## TiVSi<sub>4</sub> in F222, No. 22
GGA-PBE results
lattice constant a: 4.694 Å
lattice constant b: 8.127 Å
lattice constant c: 8.457 Å
density: 4.347 g/cm³
mean distance to the nearest neighbour: 2.501 Å
mean distance from Ti to its 10 nearest neighbours: 2.634 Å

## karrooite (MgTi<sub>2</sub>O<sub>5</sub>) in Cmcm, No. 63, (001) surface plane, film thickness 15.2 Å
GGA-PBEsol results
electron affinity: 4.15 eV

## Mg2ZnO3 in Immm, (001) surface, 18.2 Å film
DFT-LDA results
electron affinity: 3.29 eV

## 1T-VTe<sub>2</sub>, sheet, 2 monolayers
r2SCAN+rVV10 results
net moment: 0.45 μB per atom